DFT results

## CaMgAuIn (Cmc21), (010) surface, 5.2 Å film
PET-OMAD-S (machine-learned potential) results
surface energy: 0.71 J/m²

## SrBi2O6 (P-31m), Ru substituting for Bi, 1 in 6
HSE06 results
remark: doubtful: it includes the strain energy of another functional's geometry
substitution energy: -0.70 eV

## rhombohedral SrGe₂As₂ (R-3m, No. 166), isolated sheet, 1L
r²SCAN+rVV10 results
cleavage energy: 0.82 J/m²

## rhombohedral yttrium palladium selenide (Y₂PdSe) (R-3m, No. 166), (11-20) face, 7.9 Å thick
WC results
remark: doubtful: it includes the strain energy of another functional's geometry
surface energy: 1.06 J/m²

## YInSe2 (R-3m), Hf substituting for Y, 1 in 7
LDA results
remark: doubtful
net spin moment of the cell: 0.000 μB
largest spin moment on one atom: 0.000 μB

## hexagonal vanadium tungsten boride (V₂WB₆) (P6/mmm, No. 191), neutral B vacancy, 27-atom simulation cell, with respect to the elemental phases
OFR2 results
remark: doubtful: it includes the strain energy of another functional's geometry
defect formation energy: -0.26 eV

## beta-lead dioxide, (110) face, 7.1 Å thick
HSEsol results
ionization potential: 8.80 eV

## CuNb₂C MAX phase, (11-20) face, 6.2 Å thick
PBEsol results
work function: 3.37 eV

## trigonal FeCsS₂O₈ (P-3, No. 147)
r²SCAN results
remark: not the ground state
lattice constant a: 4.921 Å
lattice constant c: 8.796 Å

## CoCu4, (0001) film, about 10 Å thick ({111} on the underlying cubic axes), with Ru for the outermost Cu
HSE06 results
calculated band gap: 0.00 eV

## hexagonal Mg-Y-Zn compound Mg₃YZn₃ (P6₃/m, No. 176), neutral Y vacancy, 28-atom simulation cell
LDA results
density of states within about 0.4 eV of the Fermi level: 0.451 states/eV per atom

## monoclinic zirconium titanium nickel silicide (Zr₂Ti₅NiSi₈) (Pm, No. 6), neutral Si vacancy (site 1 of 8), 32-atom simulation cell
r²SCAN results
density of states within about 0.4 eV of the Fermi level: 0.546 states/eV per atom